First-principles data

rhombohedral Nb₂CrMo₃ [R3̄m, #166] / DFT-LDA / formation enthalpy 0.10 eV/atom
orthorhombic Hg₄Se₃S [Amm2, #38] / r2SCAN+D3(BJ)-ATM / formation enthalpy -0.20 eV/atom
hexagonal Li₂Ca₂SbBi [P6̄m2, #187] / optB88-vdW / formation enthalpy -0.95 eV/atom
β-Ta₂H [C222, #21] / DFT-LDA / formation enthalpy -0.24 eV/atom [expt.: Ta2H (phase not stated): formation enthalpy -32.6 kJ/mol (single crystal, 298 K)]
hexagonal Ca₄Nb₂O₉ [P6₃/m, #176] / r2SCAN+D3(BJ) / formation enthalpy -3.26 eV/atom
monoclinic PbSi₂Ge₂ [Cm, #8] / DFT-LDA (remark: doubtful: it includes the strain energy of another functional's geometry) / formation enthalpy 0.19 eV/atom
Ba2SrLaO4 [C2/m] / HSE06 hybrid DFT / formation enthalpy -2.69 eV/atom
orthorhombic TaVNbRu [Imma, #74] / DFT-LDA (remark: doubtful: it includes the strain energy of another functional's geometry) / formation enthalpy -0.20 eV/atom
tetragonal CaAuCuGe₂ [I4̄m2, #119] / r2SCAN meta-GGA / formation enthalpy -0.43 eV/atom
trigonal BeZn₂Se₃ [P3m1, #156] / GGA-PBEsol / formation enthalpy -0.68 eV/atom
monoclinic Sr₂ZnCd₃Al₂Si₂ [C2, #5] / DFT-LDA (remark: doubtful: it includes the strain energy of another functional's geometry) / formation enthalpy -0.29 eV/atom
rhombohedral Ca₂RuPt₃ [R3̄m, #166] / optB88-vdW (remark: doubtful: it includes the strain energy of another functional's geometry) / formation enthalpy -0.74 eV/atom